crystal  symmetry  system  method  tensile surface stress averaged over directions [N/m]
(100) Sc2GeTe4 surface  C2/m  outermost layer half a layer of Ge, subsurface Te  r2SCAN+rVV10  0.2
ZrCuSi  Pnma  (101) surface, ending in Zr2Si over Cu  DFT (r2SCAN)  1.1
Wadsley–Roth Nb9O21(PO4)  I-4  (120)-oriented surface, outermost layer O, subsurface O, O, O and O  DFT (r2SCAN)  0.8
(010) BaTe2O6 surface  Cmcm  outermost layer Ba, subsurface O and 4 O  DFT (r2SCAN)  -1.0
TlSe-type InGaSe2  I4/mcm  (101) surface, ending in Se over InGa  r2SCAN+rVV10  -0.3
(110) YRu2Zn20 surface  Fd-3m  outermost layer half a layer of RuZn, subsurface 2 Zn  DFT (r2SCAN)  0.5
(010) strontium pyrotantalate surface  Cmc21  outermost layer Sr, subsurface O  DFT (r2SCAN)  0.1
(001) BaAl2Ge2 surface  Pnma  outermost layer Ba, subsurface Ge  DFT (r2SCAN)  0.1
(103) CeIr2Si surface  I41/amd  outermost layer Ce, subsurface Ir, Ce and Si  DFT (r2SCAN)  0.3
(10-10) YAuIn surface  P-62m  outermost layer half a layer of YAuIn, subsurface In  DFT (r2SCAN)  1.1
(21-34) TiNb3O6 surface  R-3  outermost layer TiO2 (out of TiNb3O6), subsurface NbO2 (out of TiNb3O6), TiNb2O4 (out of TiNb3O6), Nb3O4 (out of TiNb3O6) and TiNb3O6  r2SCAN+U  0.1
TmCuSi  P63/mmc  (10-10) surface, ending in CuSi over 2 Tm  DFT (r2SCAN)  1.2